First-principles data

an O vacancy near the interface of SiO2 on Si(110), 0.9 Å into the amorphous SiO2 from interface 2, at a site bonded to 2 Si
functional: HSE06
remark: one site in one model; shallow levels aren't counted
stable defect charge state q from VBM to CBM of Si: 0.00 e